Computed values

Crystal & Symmetry & Case & Functional & Remark & Result \\
\hline
Ag4Hg3Sn2Se9 & P1, no. 1 & Zn replacing Hg (ZnHg) (site 2 of 3), 1 in 6 & r2SCAN meta-GGA & - & calculated E_gap (HOMO-LUMO) 0.000 eV \\
Mn6Co2Al7Ge & I4mm, no. 107 & middle pair & r2SCAN meta-GGA & doubtful: the reference from which the result counts may be unsound & pair interaction energy E_int (negative values indicate attraction) 0.094 eV \\
Sc3RuRh2Ga3 & P-62m, no. 189 & neutral Ga vacancy (VGa), 27-atom cell, from the pure elements & DFT (PBEsol) & - & formation energy 2.5 eV \\
Sc4HfNi5 & P4/mmm, no. 123 & - & SOGGA & doubtful: it includes the strain energy of another functional's geometry & enthalpy of formation -0.5 eV/atom \\
Pb3Se2Te(11-20) & P-3m1, no. 164 & 8.8 Å film & r²SCAN+rVV10 & - & calculated minimum direct energy gap 1.360 eV \\
Hf2CrIr & P4/mmm, no. 123 & - & PBEsol+SOC & - & near-Fermi-level density of states (DOS, window half-width ≈ 0.4 eV) 0.801 states/eV per atom; max. atomic spin moment m_s 1.163 μ_B; largest orbital moment magnitude on any atom 0.046 μ_B \\
Sr2CuP2O8(001) & C2/m, no. 12 & 12.6 Å film & r2SCAN meta-GGA & not the ground state & max. atomic spin moment m_s 0.695 μ_B \\
G-phase Ti6Ni7Al16 & - & neutral Ni vacancy (VNi) (site 1 of 2), 29-atom cell & BEEF-vdW & - & near-Fermi-level density of states (DOS, window half-width ≈ 0.4 eV) 0.503 states/eV per atom \\
LiSn3BiTe5 & - & (11-20) film, about 9 Å thick (on the ordered crystal's own axes), with Ge for the outermost Sn & HSE03 & - & calculated energy band gap 0.7 eV \\
YbPd4Pt & Cmmm, no. 65 & - & DFT (PBEsol) & doubtful: two programs disagree under PBEsol & near-Fermi-level density of states (DOS, window half-width ≈ 0.4 eV) 0.773 states/eV per atom \\
Sn3PtS4Se4 & P3m1, no. 156 & Ga replacing Sn (GaSn) (site 1 of 3), 1 in 9 & DFT-LDA & - & calculated E_gap (HOMO-LUMO) 0.000 eV \\
Sr2Ag3AlSn4 & P-4m2, no. 115 & neutral Ag vacancy (VAg) (5-fold site), 30-atom cell & BEEF-vdW & - & near-Fermi-level density of states (DOS, window half-width ≈ 0.4 eV) 0.327 states/eV per atom \\
lithium niobate-type ZnGeO3 & - & B replacing Ge (BGe), 1 in 8 & LDA+U & - & total spin moment per cell 0.998 μ_B; max. atomic spin moment m_s 0.140 μ_B \\
Ge2TeSe & P2/m & - & HSE06 hybrid DFT & doubtful: it includes the strain energy of another functional's geometry & formation energy referenced to the R-3m phases of GeTe and GeSe 6.198 meV/atom \\
AuInSb(110) & F-43m, no. 216 & 11.8 Å film & HSE06 hybrid DFT & - & work function φ 4.4 eV \\
MgTl2SiTe4 & I-42m, no. 121 & - & r2SCAN meta-GGA & - & harmonic mean of the directional hole effective masses 0.547 m_0; G_Hill 11.64 GPa; Hill-averaged Young's modulus 30.02 GPa; single-crystal elastic constant C11 34.39 GPa; single-crystal elastic constant C12 16.93 GPa; single-crystal elastic constant C13 14.50 GPa \\
ordered In0.25Ga0.75Se & P63mc, no. 186 & Cd replacing Ga (CdGa) (site 3 of 3), 1 in 18 & HSEsol & - & calculated widest band gap in the vicinity of the Fermi level 0.868 eV; calculated E_gap (HOMO-LUMO) 0.000 eV; max. atomic spin moment m_s 0.120 μ_B \\
hexagonal YGaO3 & P63cm, no. 185 & - & DFT-LDA & doubtful: it includes the strain energy of another functional's geometry & enthalpy of formation -3.1 eV/atom \\
Al2TeSe4 & I4/m, no. 87 & P replacing Se (PSe), 1 in 16 & PBEsol+D3(BJ) & doubtful: the moment doesn't fit the electron count, so bands are partly filled on this k-mesh & total spin moment per cell 0.626 μ_B; max. atomic spin moment m_s 0.140 μ_B \\
Pt3NiCuAl7 & Amm2 & neutral Pt vacancy (next to 7 Al and 1 Ni), 24-atom cell & optB88-vdW & - & near-Fermi-level density of states (DOS, window half-width ≈ 0.4 eV) 0.407 states/eV per atom \\
rock-salt MgO & - & Ni replacing Mg (NiMg), 1 in 27 & HSE06 hybrid DFT & doubtful: it includes the strain energy of another functional's geometry & energy of substitution 2.6 eV \\
Mn2Ni5Si & Pbam, no. 55 & neutral Ni-on-Mn antisite (NiMn), 32-atom cell & DFT (PBEsol) & - & near-Fermi-level density of states (DOS, window half-width ≈ 0.4 eV) 0.698 states/eV per atom; spin polarization near E_F 1.42 %; total spin moment per cell 32.28 μ_B; max. atomic spin moment m_s 3.287 μ_B \\
VMnIrNi & Pmmm, no. 47 & neutral Ni vacancy (Vac_Ni), 32-atom cell & N12 & doubtful & near-Fermi-level density of states (DOS, window half-width ≈ 0.4 eV) 1.006 states/eV per atom; spin polarization near E_F -14.32 %; total spin moment per cell 15.38 μ_B; max. atomic spin moment m_s 2.519 μ_B \\
LaAuO & R-3m & (11-20) surface, 8.1 Å film & HSE06 hybrid DFT & - & surface formation energy 0.6 J/m^2 \\
Nb2CN(100) & Imm2, no. 44 & 8.9 Å film & DFT (PBEsol) & - & near-Fermi-level density of states (DOS, window half-width ≈ 0.2 eV) 0.608 states/eV per atom \\
HfZrO & P3m1 & - & SevenNet-0 (machine-learned potential) & - & average volume per atom 15 A^3/atom \\
PtPd2Al & Fmmm & neutral Al-on-Pd antisite (12-fold site), 32-atom cell, from the pure elements & r²SCAN+rVV10 & - & formation energy -1.3 eV \\
Co2AuCuSn4(10-10) & P-3m1, no. 164 & 7.0 Å film & DFT (PBEsol) & - & near-Fermi-level density of states (DOS, window half-width ≈ 0.2 eV) 0.650 states/eV per atom \\
Cu3N & Pm-3m & Nb substituting for Cu, 1 in 24 & DFT (PBEsol) & doubtful & energy of substitution 0.8 eV \\
LaCuOTe & P4/nmm, no. 129 & Cl replacing Te (ClTe), 1 in 8 & r2SCAN meta-GGA & - & average distance from the dopant site to its 4 nearest neighbors 3.233 Å; volumetric strain based on volume per atom 3.251 % \\
LaGaAl2O6 & P-1, no. 2 & - & DFT (PBEsol) & doubtful: the cell and its end members may not have kept one structure & formation energy referenced to the P21/m phases of LaAlO3 and GaAlO3 13.95 meV/atom \\
Fe2Pd8Al & C2/m, no. 12 & - & PBEsol+DMFT & - & largest long-lived d-shell local moment in the paramagnetic state 2.929 μ_B; highest instantaneous on-site magnetic moment of the d electrons 3.043 μ_B \\